First-principles data

## Bi$_{5}$SbSeTe$_{8}$, neutral Se antisite on the Te site (site 2 of 8) in a sheet, 30-atom supercell
PBEsol results
thickness d from the bottommost to the topmost atom: 7.480 Å
mean radial displacement of the defect's first coordination shell (positive outward): -0.042 Å
largest host-atom relaxation distance: 0.057 Å

## H2NiO2 (P-3m1), sheet, 4 layers
r2SCAN+rVV10 results
thickness d from the bottommost to the topmost atom: 17.35 Å
avg. interlayer spacing: 4.467 Å

## niobium disulphide, neutral missing Nb atom in a sheet, 36-atom supercell
PBE results
thickness d from the bottommost to the topmost atom: 3.323 Å
mean radial displacement of the defect's first coordination shell (positive outward): 0.192 Å
largest host-atom relaxation distance: 0.194 Å

## vanadium diselenide, As atom occupying a Se lattice site in a sheet, 12.5% As substitution
PBE results
thickness d from the bottommost to the topmost atom: 3.238 Å
⟨d⟩ from the doped site to its 3 NNs: 2.523 Å
relative change in area per atom: -1.233 %

## MoSTe, neutral missing Mo atom in a sheet, +1% in-plane biaxial strain, 36-atom supercell
PBE results
thickness d from the bottommost to the topmost atom: 3.409 Å
mean radial displacement of the defect's first coordination shell (positive outward): 0.033 Å
largest host-atom relaxation distance: 0.150 Å

## GeSiP$_{2}$, Se atom occupying a P lattice site (site 5 of 6) in a sheet, 8.33% Se substitution
PBE results
thickness d from the bottommost to the topmost atom: 4.848 Å
⟨d⟩ from the doped site to its 3 NNs: 2.478 Å
relative change in area per atom: 1.417 %

## sodium hexafluoroarsenate, (001) thin film, approximately 8 Å thick, indexed in the ordered unit cell, with H on the outermost F sites
PBEsol results
thickness d from the bottommost to the topmost atom: 7.663 Å
distance from a substituent to the closest unsubstituted atom of the slab: 1.513 Å

## tantalum diselenide, neutral missing Se atom in a sheet, 36-atom supercell
PBE results
thickness d from the bottommost to the topmost atom: 3.691 Å
mean radial displacement of the defect's first coordination shell (positive outward): 0.461 Å
largest host-atom relaxation distance: 0.493 Å